Within DFT (PBEsol), CuPS3 (C2/m) (C2/m ordering, 43% unlike pairs) is found to have a formation enthalpy of 0.0 eV/atom.
MnFeCo3Pt3 (P4mm) was studied in MACE-MPA-0 (machine-learned potential), where its formation enthalpy equals -0.1 eV/atom.
Within DFT (PBEsol), LuTe (P63/mmc) is found to have a formation enthalpy of -1.2 eV/atom.
Within DFT (PBEsol), V9S8 (P1) is found to have a formation enthalpy of -1.0 eV/atom.
Sn2S (P6_3/mmc) was studied in HSE06 hybrid DFT, where its formation enthalpy equals 0.0 eV/atom.
TiFeCo4 (F-43m) was studied in r2SCAN meta-GGA (remark: doubtful), where its formation enthalpy equals -0.2 eV/atom.
FeWCl7 (P1) was studied in vdW-DF2 (remark: doubtful: it includes the strain energy of another functional's geometry), where its formation enthalpy equals -1.0 eV/atom.
Within DFT (PBEsol), TiNiC2 (P4/nmm) is found to have a formation enthalpy of -0.2 eV/atom.